Simulation summary

1. SiO₂ in P3₁21, α-quartz phase, sheared on the (011̄1) plane in the [1̄21̄3̄] direction, remaining stresses relaxed to zero: DFT-r2SCAN (remark: the indices depend on the axes' setting, which may be turned 180° about c from the usual one) shortest interatomic distance d(Si–O) at the highest stress for pairs that were neighbours before straining 1.6 Å, maximum Si–O bond length at peak stress (bonds as defined in the unstrained crystal) 1.66 Å
2. ZnO, Cu-Li pair (Cu_Zn–Liᵢ), most stable configuration of each charge state: DFT-r2SCAN (remark: not checked against measurements) relaxation volume (charge state +1, electron reservoir at the VBM) 5.7 Å3, relaxation volume ΔV_rel of the +1 charge state, Fermi energy at the conduction band edge 7.3 Å3, strain derivative of the defect formation energy, dE_f/dε, for biaxial tension in the (001) plane, q = +1, EF at the VBM -55 meV/%, strain sensitivity of the defect formation energy under [100] uniaxial tensile stress, signed minimum over orientations (q = +1, Fermi level at VBM) -37 meV/%, maximum strain derivative of the defect formation energy over orientations, uniaxial tension along [100], charge state +1, Fermi level at the VBM 1 meV/%
3. gas-phase proton-transfer reaction SiH₂Cl₂ + N₂H₄ → SiH₂ClNHNH₂ + HCl: transition-state theory with Eckart tunneling on PW6B95-D3(BJ)//ωB97X-D3(BJ) (remark: the same calculation in ωB97M-V missed its lab check on rates) log₁₀ of the rate coefficient in cm³ molecule⁻¹ s⁻¹ at 100 °C in the high-pressure limit -18.8, log₁₀ of the rate coefficient in cm³ molecule⁻¹ s⁻¹ at 200 °C in the high-pressure limit -17.8, log₁₀ of the rate coefficient in cm³ molecule⁻¹ s⁻¹ at 300 °C in the high-pressure limit -17.1, log₁₀ of the rate coefficient in cm³ molecule⁻¹ s⁻¹ at 400 °C in the high-pressure limit -16.6
4. β-Si₃N₄(0001) with mixed OH/NH termination (6.0 and 6.0 groups per nm², respectively), bis(cyclopentadienyl)ruthenium adsorbed, in-plane cell area 1.50 nm²: ωB97M-V//r²SCAN+rVV10 (remark: not checked against measurements; the slab has a lower form) adsorption energy for molecular (undissociated) adsorption, negative if favourable -0.76 eV